Simulation summary

CdZrCSe (space group P3m1) by GGA-PBE → a 4.032 Å, unit-cell parameter c 6.619 Å, volumetric mass density 5.249 g/cm3, average distance from each atom to its closest neighbor 2.233 Å, shortest nearest-neighbor distance 1.959 Å
WMoSi4 (space group Cmmm), (100) surface, 6.7 Å film by GGA-PBEsol → WF 4.3 eV